DFT results

non-crystalline SiC hydrogenated to 42 at.% H (cell formula Si₄₀C₄₄H₆₀), reaction Si-C + H2S → Si-SH + H-C of one molecule with one Si-C bond, at one 1.89 Å bond picked for a low product, with the attacked Si bonded to 4 C, and the leaving C to 1 H and 3 Si at angles of 84°, 113° and 116° to the bond, before the molecule comes by r2SCAN+rVV10 (remark: the glass is a bond-switching model) → QTAIM charge of the attacked Si center 2.78 e, net atomic charge of the leaving C from Bader analysis -2.03 e